Formula & Symmetry & System & Theory & Remark & Result \\
\hline
zinc- and molybdenum-codoped wurtzite AlN, with 6.25% and 2.08% of cation sites occupied, respectively & - & fully relaxed, single Al$_{44}$Zn$_3$MoN$_{48}$ SQS & r²SCAN & - & static permittivity perpendicular to c (at fixed strain) 8.41; static permittivity along c (at fixed strain) 10.42 \\
amorphous form of In$_2$O$_3$ & - & In atom (bonded to 6 O; to 5 O without the defect; 3.42 Å from the defect) at interstitial H (charge -1; as H on metal; nearest metals In at 1.7 Å, In at 2.0 Å, In at 3.0 Å, In at 3.1 Å and In at 3.1 Å) & r²SCAN & such values missed their lab check, which had only other elements; a learned potential made the glass; usually not the lowest form at this charge; includes a lasting rearrangement of the glass & quadrupole coupling C_Q of ¹¹⁵In 215 MHz; field-gradient asymmetry η 0.63 \\
amorphous Al$_2$O$_3$ with 9.9 HCl nm⁻² adsorbed on the clean surface & - & cell area 1.11 nm² & r2SCAN+rVV10 & a rebuilt layer, which a real surface needn't reach; from a provisional projection; one patch of a glass that a learned potential made & mean ICOHP of the intact back bonds to O before the modification (lifted surface Al bonded to 3 Cl of the added atoms) -4.88 eV; mean ICOHP of the intact back bonds to O after the modification (lifted surface Al bonded to 3 Cl of the added atoms) -4.87 eV \\
interstitial O in a stack of monoclinic HfO2(010) between W(110) electrodes & - & 1.7 Å from the electrode's outer plane at interface 1, 9.4×10¹³ per cm² & LAK & one site in one model & number of Bader electrons that the electrode gains from the defect -1.02; Bader charge of the O atom -1.36 e \\
elementary step Ir(C₂H₅)Cl₂* + H* → IrCl₂* + C₂H₆* on Ir(111) & - & - & harmonic transition-state theory on RPBE//rev-vdW-DF2 & - & log10 of the forward rate constant in s⁻¹ (200 °C, per site at unit coverages) 6.9; log10 of the forward rate constant in s⁻¹ (300 °C, per site at unit coverages) 7.9; log10 of the forward rate constant in s⁻¹ (400 °C, per site at unit coverages) 8.7 \\
Si2ON2 & Cmc21 & interstitial B, in the growth that favours it most, with chemical potentials relative to the elements of -0.45 eV for B & r2SCAN with HSE06 band edges & a lower state may be missing; not checked against measurements & formation energy with Fermi level at valence band top (charge +2) 0.65 eV; formation energy with Fermi level at valence band top (charge +1) 2.63 eV; formation energy with Fermi level at valence band top (charge 0) 4.91 eV; formation energy with Fermi level at valence band top (charge -1) 8.30 eV; formation energy with Fermi level at valence band top (charge -2) 13.73 eV; formation energy with Fermi level in mid gap 4.91 eV \\
thermal atomic layer deposition of CoAl on the Al/Co-terminated CoAl(110) surface with cyclopentadienylcobalt dicarbonyl followed by AlI$_3$ and then H$_2$ & - & doses: 10 Pa for 2 s then 100 Pa for 10 s then 100 Pa for 10 s, with 5 s purges & a mean-field microkinetic model on r2SCAN+rVV10//rev-vdW-DF2 (worse than guessing on published processes) & this model missed its lab check; the model has no sink for the precursor's carbon, so any that stays limits growth; the slab's lower magnetic state isn't used; no growth of CoAl; that may be false, as this functional puts deposition too far uphill & net Al growth per cycle (300 °C) 0.00 atoms/nm²; net Co growth per cycle (300 °C) 0.00 atoms/nm² \\
Ni$_3$Te$_2$ & P2$_1$/m & r2SCAN-optimized geometry with lattice parameters b < a < c & LAK + Boltzmann transport with a constant mean free path & not checked against measurements & transverse orbital magnetoresistance Δρ/ρ (averaged over three axes, with field times mean free path at 100 T nm) 2.3 %; transverse orbital magnetoresistance Δρ/ρ (averaged over three axes, with field times mean free path at 1000 T nm) 54 %; longitudinal orbital magnetoresistance Δρ/ρ (averaged over three axes, with field times mean free path at 100 T nm) 1.3 %; longitudinal orbital magnetoresistance Δρ/ρ (averaged over three axes, with field times mean free path at 1000 T nm) 26 % \\
4H-carborundum & - & N$_{\mathrm{i}}$–N$_{\mathrm{i}}$ pair, 4H polytype, charge -1, spin 1/2, about C1 symmetry, nucleus: Si with 4 C at 1.84 to 1.89 Å, 2.52 Å from the atom with the most spin & PBEsol on HSE06 geometries & this charge is never the stable one & net spin on the atom (in its Voronoi cell) 0.042 electrons \\
wurtzite ZnO & - & B-on-Zn substitution, [defect] = 1×10²⁰ cm⁻³, q = +1, ignoring scattering from mobile carriers & r2SCAN + T-matrix and Boltzmann transport & this method missed its lab check on dopants that give free carriers; the defect's scattering is probably a little low & mean phonon-defect scattering rate (1.5 THz) 2.9 ns⁻¹; mean phonon-defect scattering rate (2 THz) 7.2 ns⁻¹; mean phonon-defect scattering rate (3 THz) 41 ns⁻¹; mean phonon-defect scattering rate (4 THz) 60 ns⁻¹ \\
electron-attachment-induced cleavage of vapor-phase NiHI into neutral NiI and the atomic hydrogen anion & - & - & B2GP-PLYP-D3(BJ)//ωB97X-D3(BJ) & not checked against measurements & thermochemical threshold energy at 0 K 1.10 eV \\
amorphous indium-zinc oxide (2:1 In:Zn) & - & In atom (bonded to 4 O; to 5 O without the defect; 2.44 Å from the defect) at an O vacancy (charge +2; the missing O was bonded to 3 In and 1 Zn; nearest metals Zn at 1.9 Å, In at 2.1 Å, In at 2.4 Å, In at 2.9 Å and In at 3.3 Å) & r²SCAN & not checked against measurements; a learned potential made the glass; includes a lasting rearrangement of the glass; without the cell's charged background, about 0.2 eV higher per unit of positive charge; with the core hole its sign may differ & initial-state In 1s binding-energy shift (relative to its element's mean in the defect-free film) 0.26 eV; initial-state In 1s binding-energy shift (relative to the same atom without the defect) 0.38 eV \\
carbon adatom layer on the aluminum-terminated Al$_3$Ta(110) surface & - & A = 1.4 nm² & rev-vdW-DF2 & the surface itself rearranges & work function (9.3 per nm²) 3.86 eV; work function (10.0 per nm²) 4.34 eV \\
gaseous Mg(OEt)2 & - & name: diethoxomagnesium & ωB97X-D3(BJ) & - & zero-point energy 3.821 eV \\
m-phase Hf$_{0.5}$Zr$_{0.5}$O$_2$ (P21/c) containing lanthanum at 6.25% and tantalum at 6.25% of all cations & - & fully relaxed, single Hf$_{14}$Zr$_{14}$La$_2$Ta$_2$O$_{64}$ SQS & r2SCAN+rVV10 & - & effective coordination number of Ta 6.5; mean bond length of Ta 2.045 Å; effective coordination number of O 3.3; mean bond length of O 2.136 Å \\
bare (111) face of copper & - & tetrakis(ethylmethylamido)hafnium adsorbed on a full inhibitor layer of acetic acid (bound by AcOH → C2H3O2* + ½ H2; 6.7 per nm²), cell footprint 1.48 nm², gas pressure set to 10 Pa & transition-state theory on r2SCAN+rVV10 & not checked against measurements; with estimated vibrations & log10 of the equilibrium fractional coverage by the intact molecule, ignoring reactions (250 °C) -11.7 \\
a-InGaZnO$_4$ at a low density of 5.24 g/cm³ & - & O atom (bonded to 1 In, 1 Ga and 1 Zn; 2.59 Å from the defect) at interstitial H (charge -1; as H on metal; nearest metals In at 1.9 Å, In at 2.1 Å, Ga at 3.1 Å, Ga at 3.1 Å and Zn at 3.4 Å) & r²SCAN & not checked against measurements; a learned potential made the glass; usually not the lowest form at this charge; without the cell's charged background, about 0.2 eV higher per unit of positive charge; with the core hole its sign may differ & initial-state O 1s binding-energy shift (relative to its element's mean in the defect-free film) -0.49 eV; initial-state O 1s binding-energy shift (relative to the same atom without the defect) -0.03 eV \\
gas-phase DEA channel Hf(NCO)$_2$ + e⁻ → Hf(NCO) + NCO⁻ & - & - & B2GP-PLYP-D3(BJ)//ωB97X-D3(BJ) & not checked against measurements & thermochemical threshold energy at 0 K 1.97 eV \\
the gas-phase dissociative electron attachment e⁻ + benzotriazole → C6H4N3 (SMILES c1ccc2c(c1)[N]N=N2) + H⁻ & - & - & B2GP-PLYP-D3(BJ)//ωB97X-D3(BJ) & not checked against measurements; spin-contaminated & thermochemical threshold energy at 0 K 4.09 eV \\
perovskite cell of 8 BaTiO$_3$ units with 5 of its titanium atoms replaced by zirconium & - & one quasi-random cell, stress-free, space group Amm2 & HSE06 on r2SCAN+rVV10 geometries & not checked against measurements; functionals give different space groups & calculated band gap 4.24 eV \\
α-cristobalite SiO$_2$(101) with 4.9 Q³ silanols/nm² & - & F atom (in C2H5F4W; bonded to W; accepting an H bond from O; one of 3 alike) of the adsorbed product of the step O-WF5* + BEt3 → O-WEtF4* + BEt2F (earlier: WF6 binds at O-H and loses F as HF), at a coverage of 0.61/nm² & r2SCAN ΔSCF on r2SCAN+rVV10 geometries & not checked against measurements; the product may have lower forms & core-level F 1s binding-energy shift (relative to F bonded to W in gaseous WF6) -2.07 eV; initial-state part of the F 1s shift (relative to F bonded to W in gaseous WF6) -1.02 eV; final-state (screening) part of the F 1s shift (relative to F bonded to W in gaseous WF6) -1.05 eV \\
H-transfer step from adsorbed CH$_3$NH$_2$ to the Mo(321) surface, CH$_3$NH$_2$* → CH$_2$NH$_2$* + H* & - & - & RPBE//rev-vdW-DF2 & - & activation barrier from the adsorbed reactant 0.86 eV; energy of the transition state relative to the gas-phase reactant 0.07 eV \\
hafnium dioxide & Pca2$_1$ & Ru$_{\mathrm{Hf}}$ & HSE06 & - & zero phonon line (electron capture at charge 0) 3.36 eV; relaxation energy (electron capture at charge 0) 1.00 eV; mean phonon energy (electron capture at charge 0) 72 meV; lower bound on the Huang Rhys factor (electron capture at charge 0) 13.9; classical barrier to nonradiative capture (electron capture at charge 0) 1.38 eV; emission peak if radiative (electron capture at charge 0) 2.36 eV \\
(111)-oriented bixbyite-phase Y$_2$O$_3$ with HF adsorbed on its previously bare surface at an areal density of 3.1 nm⁻² & - & reaction HF(g) → HF(surface, split or whole), cell area 1.94 nm² & HSE06//r2SCAN+rVV10 & not checked against measurements & mean reaction energy (from zero up to this coverage) -2.38 eV; mean reaction energy (from 1.5 per nm² up to this coverage) -2.05 eV \\